| Compound | Space group | Theory | Lowest optical phonon at the zone centre (negative if imaginary) [cm⁻¹] | Resistivity from phonons at 300 K (in the basal plane) [μΩ cm] | Resistivity from phonons at 300 K (along c) [μΩ cm] | Electron-phonon coupling constant λ | Electrons' mean free path at 300 K [nm] |
|---|---|---|---|---|---|---|---|
| CaCuSi3 | I4mm | GGA-PBEsol | 130.3 | 10.28 | 42.58 | 0.393 | 12.82 |